First-principles data

We ran LDA on Sr3Ti2O7 (Ruddlesden-Popper) ((001) film at -2% biaxial strain, space group Ccce, the ideal Ruddlesden-Popper cell's axes a ≤ b) (remark: the same calculation in r2SCAN+rVV10 missed its lab check; r2SCAN+rVV10 missed a lab check of how strain shifts anatase's soft mode) and found that its soft-mode frequency along a is 165 cm-1, its soft-mode frequency along b is 165 cm-1, its soft-mode frequency along c is 214 cm-1, its soft-mode share of the ionic permittivity along a is 0.18, its soft-mode share of the ionic permittivity along b is 0.18 and its soft-mode share of the ionic permittivity along c is 0.35.
When the gas-phase dissociative ionization e⁻ + SiMe2(tBu) → SiMe2 + tBu⁺ + 2 e⁻ is calculated with PBE0-D3(BJ)//ωB97X-D3(BJ) (remark: not checked against measurements), the thermochemical threshold energy at 0 K is 9.07 eV.
When adsorbed Cu cluster of size n = 6 on Mo(110) (lowest heaped or upright form) is calculated with r²SCAN+rVV10, the shortest Cu-Cu distance within the cluster is 2.32 Å, the shortest distance to a surface Mo atom is 2.45 Å, the net Bader charge on the cluster is -1.13 e, the net Hirshfeld spin moment on the cluster is 0.0 μB and the adhesion energy against the free cluster frozen in this shape (positive if bound) is 12.39 eV.
When the band of the antisymmetric Mo-O stretch of O bonded to Mo (one mode per cell) at the reacting site after the step Si-H* + MoO2Cl2 → Si-MoO2Cl* + HCl on Si(100)-(2×1), with one H on each dimer atom (1.2 nm² cell) is calculated with r²SCAN+rVV10 (remark: not checked against measurements; this method's intensities are noisy on Si and Ge, and weak ones by twofold or more; the product may have lower forms), the infrared intensity (per cell, field normal to the surface) is 13 km/mol.
When vacancy-assisted diffusion of substitutional Mg on Cu sites in Cu (Fm-3m) (path: the lowest for long-range travel) is calculated with r²SCAN (remark: the same calculation in PBEsol missed its lab check), the migration volume (positive if pressure raises the barrier) is 1.7 Å³, the slope of the migration barrier with tensile biaxial strain in the (111) plane (minimum over orientations) is -28 meV/%, the slope of the migration barrier with tensile biaxial strain in the (111) plane (maximum over orientations) is -16 meV/%, the slope of the migration barrier with tensile strain under uniaxial stress along [100] (minimum over orientations) is -63 meV/% and the slope of the migration barrier with tensile strain under uniaxial stress along [100] (maximum over orientations) is 39 meV/%.
When an unsupported (11-20) nanosheet of 12 cation layers taken from the wurtzite polymorph of AlN (P6_3mc) (bare) is calculated with r²SCAN+rVV10 (remark: not checked against measurements), the mean bond length in cation layer 1 (counted from the surface, mean of both faces) is 1.807 Å, the mean bond length in cation layer 2 (counted from the surface, mean of both faces) is 1.883 Å, the mean bond length in cation layer 3 (counted from the surface, mean of both faces) is 1.893 Å, the mean bond length in cation layer 4 (counted from the surface, mean of both faces) is 1.887 Å, the mean bond length in cation layer 5 (counted from the surface, mean of both faces) is 1.888 Å and the mean bond length in cation layer 6 (counted from the surface, mean of both faces) is 1.888 Å.
When the gas-phase reaction SiCl2(OiPr)2 → SiCl(OiPr)2 + Cl is calculated with a collision-limit estimate on ωB97M-V//PBE0-D3(BJ) (remark: not checked against measurements), the log10 of an upper bound on the high-pressure rate constant in s⁻¹ (200 °C) is -36.6, the log10 of an upper bound on the high-pressure rate constant in s⁻¹ (300 °C) is -27.0 and the log10 of an upper bound on the high-pressure rate constant in s⁻¹ (400 °C) is -20.3.
We ran LAK on r²SCAN geometries on a Ga atom (bonded to 4 O; 2.51 Å from the defect) at interstitial H (charge -1; as H on metal; nearest metals Ga at 1.5 Å, Ga at 2.5 Å, In at 2.6 Å, In at 3.0 Å and In at 3.1 Å) in a-In–Ga–Zn–O with cation ratio In:Ga:Zn = 2:2:1 (remark: such values missed their lab check; a learned potential made the glass; usually not the lowest form at this charge; includes a lasting rearrangement of the glass; the sign means little, as η is near 1) and found that its quadrupole coupling C_Q of ⁷¹Ga is 15.3 MHz.
We ran transition-state theory with Eckart tunneling on PW6B95-D3(BJ)//ωB97X-D3(BJ) on the gas-phase ligand exchange MoO2Br2 + Si2H6 → MoH(O)2Br + SiH3SiH2Br (remark: not checked against measurements) and found that its log10 of the rate constant in cm³ molecule⁻¹ s⁻¹ (100 °C, high-pressure limit) is -29.3, its log10 of the rate constant in cm³ molecule⁻¹ s⁻¹ (200 °C, high-pressure limit) is -26.1, its log10 of the rate constant in cm³ molecule⁻¹ s⁻¹ (300 °C, high-pressure limit) is -24.1 and its log10 of the rate constant in cm³ molecule⁻¹ s⁻¹ (400 °C, high-pressure limit) is -22.6.
When SiBr2I⁺ formation from gaseous SiHBr2I⁺ by neutral loss of H is calculated with ωB97M-V//ωB97X-D3(BJ) (remark: not checked against measurements), the dissociation energy at 0 K is 1.44 eV.
When C14 Os2Sc is calculated with LAK (remark: not checked against measurements), the product ρλ of resistivity and mean free path (constant mean free path, along a) is 17.6 ×10⁻¹⁶ Ω m², the product ρλ of resistivity and mean free path (constant mean free path, along c) is 6.23 ×10⁻¹⁶ Ω m² and the product ρλ of resistivity and mean free path (constant mean free path, averaged over directions) is 10.9 ×10⁻¹⁶ Ω m².
We ran rev-vdW-DF2 on H2O adsorbed on N/Ti-terminated TiN(100) (remark: this method missed its lab check on binding energies) and found that its harmonic free energy of adsorption at 10 Pa (200 °C) is 0.49 eV, its harmonic free energy of adsorption at 10 Pa (300 °C) is 0.71 eV and its harmonic free energy of adsorption at 10 Pa (400 °C) is 0.92 eV.